Computed values

otherwise H-covered Si(001)-2×1, band of the rock of SiH3 bonded to Ge (2 modes per cell) at the reacting site after the step SiH3CH3(g) → SiH3* + CH3* (at the two atoms of one dimer (bare Si and bare Ge)), 2.4 nm² cell; rev-vdW-DF2 (remark: not checked against measurements; the product may have lower forms); per-cell infrared absorption intensity for light polarized normal to the surface 0.7 km/mol
α-cristobalite SiO2(101) with 4.9 single silanols per nm², band of the bend of OH bonded to Hf and Si (the lower in wavenumber of 2 such; one mode per cell) at the reacting site before the step Hf-O-H* + ZnEt2 → Hf-O-ZnEt* + C2H6 (earlier: HfCl4 binds at O-H and loses Cl as HCl, then H2O replaces the grafted group's Cl with OH, releasing HCl (three times)), 1.6 nm² cell; rev-vdW-DF2 (remark: not checked against measurements; less sure, as it couples to atoms that were held); per-cell infrared absorption intensity for light polarized normal to the surface 27 km/mol